α-O4SiZn2(21-31) surface, top layer Zn, then Zn and 3 O / r²SCAN / calculated surface electronic gap: 2.49 eV
BiBrSe(001) surface (space group Pnma), top layer Br, then Bi / r2SCAN+rVV10 / calculated surface electronic gap: 1.87 eV
CaCrO4 (space group I41/amd), (110) surface, ending in 2 O over CaCr / r²SCAN / calculated surface electronic gap: 2.40 eV
Rb2Se2Te(110) surface (space group Cmc2_1), top layer Rb, then Se and Te / r2SCAN+rVV10 / calculated surface electronic gap: 1.03 eV
Au3F12La(10-11) surface (space group R-3c), top layer F, then F and F / r²SCAN / calculated surface electronic gap: 2.27 eV
CoF4Li(001) surface (space group P2_1/c), top layer F, then F and LiCo / r2SCAN+U / calculated surface electronic gap: 2.26 eV
sarcopside-type Ni3O8P2(100) surface, top layer O, then NiPO2 / r2SCAN+U / calculated surface electronic gap: 3.36 eV
Ba(ClO4)2·3H2O(11-22) surface (space group P6_3/m), top layer O, then a half-occupied layer of H and 2 O / r²SCAN / calculated surface electronic gap: 6.09 eV
BiTiTaO6 (space group P-31c), (0001) surface, ending in half a plane of Bi over 3 O / r²SCAN / calculated surface electronic gap: 2.12 eV
Mg3N2 (space group Ia-3), (201) surface, ending in half a plane of Mg over Mg (out of Mg2N), N, MgN (out of Mg2N), half a plane of Mg and Mg / r²SCAN / calculated surface electronic gap: 1.18 eV
CoCs3N6O12(110) surface (space group Fm-3), top layer O (out of N2O), then 2 O, 2 N (out of N2O) and O / r2SCAN+U / calculated surface electronic gap: 2.60 eV
La2LiO6Sb(10-1) surface (space group P2_1/c), top layer O, then O and O / r²SCAN / calculated surface electronic gap: 3.03 eV
B2BaMg2O6(001) surface (space group P-1), top layer MgO, then B / r²SCAN / calculated surface electronic gap: 4.15 eV
In2SiS3 (space group P-1), (01-1) surface, ending in In over InS / r2SCAN+rVV10 / calculated surface electronic gap: 1.49 eV
vacancy-ordered double perovskite Br6PdRb2(331) surface (space group Fm-3m), top layer 2 Br (out of RbBr3), then RbBr (out of RbBr3) and Pd / r2SCAN+rVV10 / calculated surface electronic gap: 0.44 eV
Ca2CuP3Zn2(0001) surface (space group P6_3/mmc), top layer Zn, then P / r²SCAN / calculated surface electronic gap: 0.43 eV